DFT results

Ba2Ni2Ga3 [C2/m] was studied in r2SCAN meta-GGA, where its reflectance (λ = 450 nm) equals 44 %, its reflectance (λ = 550 nm) equals 51 %, its reflectance (λ = 633 nm) equals 51 % and its reflectance (λ = 650 nm) equals 51 %.

Fe₅ZnAl₂ [I4/mmm] was studied in r2SCAN meta-GGA, where its reflectance (λ = 450 nm) equals 49 %, its reflectance (λ = 550 nm) equals 51 %, its reflectance (λ = 633 nm) equals 55 % and its reflectance (λ = 650 nm) equals 57 %.

Within r2SCAN meta-GGA, Nb2N [Pnnm] is found to have a reflectance (λ = 450 nm) of 49 %, a reflectance (λ = 550 nm) of 52 %, a reflectance (λ = 633 nm) of 52 % and a reflectance (λ = 650 nm) of 52 %.

La₂Al₂Ge₃ [C2/m] was studied in r2SCAN meta-GGA, where its reflectance (λ = 450 nm) equals 49 %, its reflectance (λ = 550 nm) equals 46 %, its reflectance (λ = 633 nm) equals 46 % and its reflectance (λ = 650 nm) equals 46 %.

Within r2SCAN meta-GGA, Sc2Zn3Sn3 [Pmmm] is found to have a reflectance (λ = 450 nm) of 62 %, a reflectance (λ = 550 nm) of 68 %, a reflectance (λ = 633 nm) of 67 % and a reflectance (λ = 650 nm) of 66 %.

Within r2SCAN meta-GGA, Ti₄ZnSnN₂ [P-6m2] is found to have a reflectance (λ = 450 nm) of 49 %, a reflectance (λ = 550 nm) of 53 %, a reflectance (λ = 633 nm) of 54 % and a reflectance (λ = 650 nm) of 54 %.

Cu3AsO4 [P-43m] was studied in r2SCAN meta-GGA, where its reflectance (λ = 450 nm) equals 16 %, its reflectance (λ = 550 nm) equals 18 %, its reflectance (λ = 633 nm) equals 16 % and its reflectance (λ = 650 nm) equals 17 %.

Within r2SCAN meta-GGA, YAg₂SnS₄ [P2/m] is found to have a reflectance (λ = 450 nm) of 26 %, a reflectance (λ = 550 nm) of 29 %, a reflectance (λ = 633 nm) of 33 % and a reflectance (λ = 650 nm) of 32 %.

Within r2SCAN meta-GGA, ZnIn₃Ga₃Ge₂ [P-62m] is found to have a reflectance (λ = 450 nm) of 84 %, a reflectance (λ = 550 nm) of 85 %, a reflectance (λ = 633 nm) of 82 % and a reflectance (λ = 650 nm) of 82 %.

BaPdPtIn₂ [P4/nmm] was studied in r2SCAN meta-GGA, where its reflectance (λ = 450 nm) equals 43 %, its reflectance (λ = 550 nm) equals 62 %, its reflectance (λ = 633 nm) equals 64 % and its reflectance (λ = 650 nm) equals 64 %.

Within r2SCAN meta-GGA, La4PdGe2 [I-42d] is found to have a reflectance (λ = 450 nm) of 48 %, a reflectance (λ = 550 nm) of 50 %, a reflectance (λ = 633 nm) of 51 % and a reflectance (λ = 650 nm) of 51 %.

Within r2SCAN meta-GGA, Co₆AlGe [P4/mmm] is found to have a reflectance (λ = 450 nm) of 56 %, a reflectance (λ = 550 nm) of 50 %, a reflectance (λ = 633 nm) of 56 % and a reflectance (λ = 650 nm) of 57 %.

Ti₃Ni₇ [C2/m] was studied in r2SCAN meta-GGA, where its reflectance (λ = 450 nm) equals 61 %, its reflectance (λ = 550 nm) equals 63 %, its reflectance (λ = 633 nm) equals 59 % and its reflectance (λ = 650 nm) equals 59 %.

Within r2SCAN meta-GGA, La2Ag2Al3 [C2/m] is found to have a reflectance (λ = 450 nm) of 57 %, a reflectance (λ = 550 nm) of 58 %, a reflectance (λ = 633 nm) of 57 % and a reflectance (λ = 650 nm) of 57 %.

CaCo₂Zn [R3m] was studied in r2SCAN meta-GGA, where its reflectance (λ = 450 nm) equals 51 %, its reflectance (λ = 550 nm) equals 51 %, its reflectance (λ = 633 nm) equals 47 % and its reflectance (λ = 650 nm) equals 47 %.

RhIrPt₂ [P4/nmm] was studied in r2SCAN meta-GGA, where its reflectance (λ = 450 nm) equals 75 %, its reflectance (λ = 550 nm) equals 78 %, its reflectance (λ = 633 nm) equals 79 % and its reflectance (λ = 650 nm) equals 79 %.